DFT results

DFT-PBE gives trigonal Cd3Mg3S4Se2 (P3m1) a directionally averaged hole effective mass (harmonic mean) of 0.484 m0. PET-OMat-S (machine-learned potential) predicts that monoclinic Ti3Se4 (C2/m) has a cell volume per atom of 19.8 Å³/atom. PET-OMAD-S (machine-learned potential) gives monoclinic Ge3Si (C2/m) (biaxially strained by -1.6% in the (100) plane) (remark: without LO-TO splitting) a highest phonon wavenumber at q = 0 (without LO–TO splitting) of 464 cm⁻¹. DFT-PBEsol gives cubic AlGa3As4 (P-43m) (at the lattice parameters of AlIn3As4) a computed VBM–CBM gap of 0.00 eV. In the lab, Ga0.75Al0.25As (alloy, F-43m) shows a band gap of 1.81 eV (film, 300 K, direct, reflectivity). RPBE gives Li7NbO6 (R3) (remark: doubtful: it includes the strain energy of another functional's geometry) an E_f of -1.99 eV atom⁻¹. DFT-r2SCAN predicts that cubic Laves phase SrPd2 (Fd-3m) has a melting temperature T_m of 1516 K, an isotropic Poisson ratio (VRH) of 0.329, an aggregate compressional wave velocity V_P of 4.106 km s⁻¹, a transverse sound velocity v_t of the polycrystalline aggregate of 2.071 km s⁻¹ and a θ_D from the mean sound velocity of 253.4 K. PBE+D3+SOC predicts that tetragonal Tl2SbBi (P4/mmm) (6 GPa) (remark: doubtful) has a D(E_F) of 0.369 states/eV per atom and a Fermi velocity averaged over the Fermi surface of 6.676 10⁵ m/s. DFT-PBE predicts that orthorhombic ZrSb2 (Fddd) has an E_f of -0.42 eV atom⁻¹. SevenNet-l3i5 (machine-learned potential) predicts that cubic TaSi (Fm-3m) (remark: without LO-TO splitting) has a highest phonon wavenumber at q = 0 (without LO–TO splitting) of 382 cm⁻¹. DFT-PBEsol gives m-ZrO2 (biaxially strained by +1% in the (001) plane) (remark: doubtful) a directionally averaged hole effective mass (harmonic mean) of 2.566 m0. LDA+U predicts that tetragonal Ba2TiSnO6 (P4/mmm) (remark: doubtful) has an electron band mass of 0.46 m0. optB86b-vdW gives orthorhombic Sr2TiSnO6 (Pmm2) (at the lattice parameters of Ba2TiSnO6) a computed direct band gap of 2.648 eV. DFT-PBEsol predicts that tetragonal BaHfO2S (P4/mmm) has an electron band mass of 0.38 m0. PET-OMat-S (machine-learned potential) gives trigonal PdInSn2 (P-3m1) (biaxially strained by +1.2% in the (10-10) plane) a strain energy of 1.302 meV/atom and an average of the two in-plane principal stresses (tension taken as positive) of 0.702 GPa. SevenNet-l3i5 (machine-learned potential) gives SnSi5C4Ge2 (Cm) (remark: without LO-TO splitting) a highest phonon wavenumber at q = 0 (without LO–TO splitting) of 718 cm⁻¹. DFT-PBEsol gives orthorhombic LaTiNO2 (Pmma) (at the lattice parameters of LaZrNO2) (remark: doubtful) a directionally averaged hole effective mass (harmonic mean) of 0.433 m0. DFT-PBE gives RbZnScN2 (P-4m2) an ε_s of 11.1. optB86b-vdW predicts that monoclinic Mg3Cd4SeTe6 (Cm) (remark: doubtful: it includes the strain energy of another functional's geometry) has an E_f of -0.61 eV atom⁻¹. DFT-PBEsol predicts that hexagonal KTiPBr2 (P-6m2) has a cell volume per atom of 27.7 Å³/atom. PET-MAD-S 1.6 (machine-learned potential) gives W2Al2BC (Amm2) a wavenumber of the lowest-lying optical phonon at the Brillouin zone centre (negative if imaginary) of 58.72 cm⁻¹. DFT-PBEsol predicts that IrWO5 (I4mm) has an E_f of -1.22 eV atom⁻¹. DFT-PBEsol predicts that hexagonal SnSiO4 (P63mc) (at the lattice parameters of GeSiO4) (remark: doubtful) has a directionally averaged hole effective mass (harmonic mean) of 3.175 m0. DFT-PBEsol gives orthorhombic MgCdSSe (Pmm2) a computed VBM–CBM gap of 1.58 eV. PBE0@PBE gives tetragonal Bi2OSeCl2 (P-4m2) (at the lattice parameters of Bi2OSCl2) a computed direct band gap of 3.041 eV. MACE-MPA-0 (machine-learned potential) predicts that Sr2ZrSnO6 (I4/m) (+1.6% uniaxial strain along [001], other dimensions held) has a strain energy of 3.239 meV/atom and a uniaxial stress (tension positive) of 4.483 GPa. DFT-PBEsol predicts that LaFePS (P4/nmm) has a cell length a of 3.867 Å, a length of lattice vector c of 9.471 Å, a ρ_calc of 6.045 g/cm³ and an average distance from each atom to its closest neighbor of 2.518 Å. DFT-PBEsol predicts that monoclinic TaPO (P21/c) has a cell volume per atom of 13.9 Å³/atom. DFT-PBE gives rhombohedral HfV (R-3m) a D(E_F) of 1.895 states/eV per atom and a Fermi velocity averaged over the Fermi surface of 3.436 10⁵ m/s. DFT-PBEsol predicts that cubic Na3SbSe4 (I-43m) ((001) biaxial strain, ε_∥ = +2%, ε_⊥ = 0) has a strain energy of 3.039 meV/atom and an average of the two in-plane principal stresses (tension taken as positive) of 0.912 GPa. DFT-r2SCAN predicts that hexagonal FeNbAs2Cl2 (P-6m2) (spin-restricted) has a DOS within ~0.4 eV of E_F of 0.512 states/eV per atom. DFT-r2SCAN gives rhombohedral Cs2FCl (R-3m) a cell volume per atom of 34.1 Å³/atom. DFT-r2SCAN predicts that orthorhombic NbGeO4 (Cmmm) has an E_f of -2.29 eV atom⁻¹.